DFT results

AcGeNaSe₄ (P2₁)
functional: DFT (r2SCAN)
mass density: 4.88 g/cc
crystal binding energy relative to isolated atoms: 3.98 eV atom⁻¹

CuIn2Se3Br (P1)
functional: r²SCAN+rVV10
mass density: 5.32 g/cc
signed distance to the hull of all other phases (positive above): 71 meV atom⁻¹
crystal binding energy relative to isolated atoms: 3.31 eV atom⁻¹

intermetallic Na₂CuAu₃ (R3̄m)
functional: DFT (r2SCAN)
mass density: 10.33 g/cc
signed distance to the hull of all other phases (positive above): 0 meV atom⁻¹
density of states at the Fermi energy: 0.24 per eV per atom

I₂O₂Sr₃ (C2/m)
functional: r²SCAN+rVV10
mass density: 4.67 g/cc
signed distance to the hull of all other phases (positive above): 48 meV atom⁻¹
crystal binding energy relative to isolated atoms: 4.62 eV atom⁻¹

lithium scandium hydride (LiScH) (P4/nmm)
functional: DFT (r2SCAN)
mass density: 1.87 g/cc
signed distance to the hull of all other phases (positive above): 62 meV atom⁻¹
crystal binding energy relative to isolated atoms: 2.96 eV atom⁻¹
density of states at the Fermi energy: 0.36 per eV per atom

LiZnGa (Pnma)
functional: DFT (r2SCAN)
mass density: 5.27 g/cc
crystal binding energy relative to isolated atoms: 2.20 eV atom⁻¹
density of states at the Fermi energy: 0.176 per eV per atom

SrNiAsH2 (P63/mmc)
functional: DFT (r2SCAN)
mass density: 5.43 g/cc
signed distance to the hull of all other phases (positive above): 21 meV atom⁻¹
crystal binding energy relative to isolated atoms: 3.40 eV atom⁻¹
density of states at the Fermi energy: 0.28 per eV per atom

sodium lanthanum copper antimonide (NaLaCu₂Sb₂) (P6̄m2)
functional: DFT (r2SCAN)
mass density: 5.90 g/cc
crystal binding energy relative to isolated atoms: 3.60 eV atom⁻¹
density of states at the Fermi energy: 0.191 per eV per atom

intermetallic KMgBi (P4/nmm)
functional: hybrid DFT (HSE06)
mass density: 4.76 g/cc
signed distance to the hull of all other phases (positive above): 408 meV atom⁻¹

AuCu3-type Sn₃Th
functional: DFT (r2SCAN)
mass density: 9.15 g/cc
signed distance to the hull of all other phases (positive above): 18 meV atom⁻¹
crystal binding energy relative to isolated atoms: 4.35 eV atom⁻¹
density of states at the Fermi energy: 0.69 per eV per atom
measured: density = 9.3 g/cm³ (L12, 298 K, X-ray powder diffraction)

yttrium nickel boride (YNi₄B) (P6/mmm)
functional: r²SCAN+rVV10
mass density: 7.69 g/cc
signed distance to the hull of all other phases (positive above): -32 meV atom⁻¹
crystal binding energy relative to isolated atoms: 5.51 eV atom⁻¹
density of states at the Fermi energy: 0.38 per eV per atom

Br₂Cl₄Ge₃ (P1̄)
functional: r²SCAN+rVV10
mass density: 3.43 g/cc
signed distance to the hull of all other phases (positive above): 40 meV atom⁻¹
crystal binding energy relative to isolated atoms: 3.06 eV atom⁻¹

LiF (lithium fluoride) (P6₃/mmc)
functional: DFT (r2SCAN)
mass density: 2.70 g/cc
crystal binding energy relative to isolated atoms: 4.35 eV atom⁻¹
measured: LiF (Fm-3m): cohesive energy = 852 kJ/mol, or 4.42 eV per atom (atomization energy of the solid, per formula unit); LiF (halite type, Fm-3m): density = 2.638 g/cm³ (X-ray density)

MgGa2 (Cmcm)
functional: DFT (r2SCAN)
mass density: 4.98 g/cc
signed distance to the hull of all other phases (positive above): 97 meV atom⁻¹
crystal binding energy relative to isolated atoms: 2.51 eV atom⁻¹
density of states at the Fermi energy: 0.33 per eV per atom

AgMgF3 (R-3)
functional: r²SCAN+rVV10
mass density: 4.78 g/cc
crystal binding energy relative to isolated atoms: 4.27 eV atom⁻¹

barium palladium arsenide (BaPd₂As₂) (P4/mmm)
functional: DFT (r2SCAN)
mass density: 7.45 g/cc
signed distance to the hull of all other phases (positive above): -13 meV atom⁻¹
crystal binding energy relative to isolated atoms: 4.05 eV atom⁻¹
density of states at the Fermi energy: 0.25 per eV per atom

lithium aluminum chloride (Li₃AlCl₆) (R3)
functional: r²SCAN+rVV10
mass density: 2.32 g/cc
signed distance to the hull of all other phases (positive above): 23 meV atom⁻¹
crystal binding energy relative to isolated atoms: 3.65 eV atom⁻¹

AsI₂Sn₂ (P3̄m1)
functional: r²SCAN+rVV10
mass density: 5.84 g/cc
signed distance to the hull of all other phases (positive above): 80 meV atom⁻¹
crystal binding energy relative to isolated atoms: 2.85 eV atom⁻¹
density of states at the Fermi energy: 0.47 per eV per atom

intermetallic TiReTc₂ (P4/mmm)
functional: DFT-PBE
mass density: 12.06 g/cc
signed distance to the hull of all other phases (positive above): 19 meV atom⁻¹
crystal binding energy relative to isolated atoms: 6.98 eV atom⁻¹
density of states at the Fermi energy: 0.64 per eV per atom

Dion–Jacobson layered perovskite Ba₂CsNb₃O₁₀
functional: DFT (r2SCAN)
mass density: 5.63 g/cc
crystal binding energy relative to isolated atoms: 6.33 eV atom⁻¹

LiSr2AgSb2 (P-6m2)
functional: r²SCAN+rVV10
mass density: 5.29 g/cc
signed distance to the hull of all other phases (positive above): 7 meV atom⁻¹
crystal binding energy relative to isolated atoms: 3.38 eV atom⁻¹

intermetallic ZrNb₆Zn (P4mm)
functional: DFT (r2SCAN)
mass density: 8.18 g/cc
density of states at the Fermi energy: 1.131 per eV per atom

lead bismuth telluride (PbBi₄Te₇) (P3̄m1)
functional: rev-vdW-DF2
mass density: 7.71 g/cc
signed distance to the hull of all other phases (positive above): 3 meV atom⁻¹
measured: density = 7.89 g/cm³ (kochkarite, calculated from X-ray cell)

calcium cobalt silicide (CaCoSi) (P4/nmm)
functional: r²SCAN+rVV10
mass density: 3.75 g/cc
signed distance to the hull of all other phases (positive above): 19 meV atom⁻¹
crystal binding energy relative to isolated atoms: 4.48 eV atom⁻¹
density of states at the Fermi energy: 0.48 per eV per atom

BaP₂Si (I4̄2d)
functional: r²SCAN+rVV10
mass density: 3.88 g/cc
crystal binding energy relative to isolated atoms: 4.39 eV atom⁻¹

CaAl₂S₄ (calcium thioaluminate) (I4̄)
functional: DFT (r2SCAN)
mass density: 2.27 g/cc
signed distance to the hull of all other phases (positive above): 48 meV atom⁻¹

beryllium palladium sulfide (Be₂PdS₃) (P4̄m2)
functional: DFT (r2SCAN)
mass density: 3.85 g/cc
signed distance to the hull of all other phases (positive above): 21 meV atom⁻¹
crystal binding energy relative to isolated atoms: 4.38 eV atom⁻¹

cesium thallium bismuth sulfide (CsTlBi₂S₄) (R3̄m)
functional: r²SCAN+rVV10
mass density: 6.46 g/cc
signed distance to the hull of all other phases (positive above): 1 meV atom⁻¹
crystal binding energy relative to isolated atoms: 3.28 eV atom⁻¹

intermetallic Fe₂CoRh (Fm3̄m)
functional: DFT (r2SCAN)
mass density: 9.06 g/cc
signed distance to the hull of all other phases (positive above): 33 meV atom⁻¹
crystal binding energy relative to isolated atoms: 5.07 eV atom⁻¹
density of states at the Fermi energy: 0.63 per eV per atom

Rb2BiSbTe4 (R-3m)
functional: r²SCAN+rVV10
mass density: 5.59 g/cc
signed distance to the hull of all other phases (positive above): 1 meV atom⁻¹
crystal binding energy relative to isolated atoms: 2.79 eV atom⁻¹

Ca2PtTe2Cl4 (P-3m1)
functional: vdW-DF3-opt2
mass density: 4.50 g/cc
signed distance to the hull of all other phases (positive above): 47 meV atom⁻¹

Cl₃SeTa (Cmce)
functional: r²SCAN+rVV10
mass density: 4.73 g/cc
signed distance to the hull of all other phases (positive above): 86 meV atom⁻¹
crystal binding energy relative to isolated atoms: 4.33 eV atom⁻¹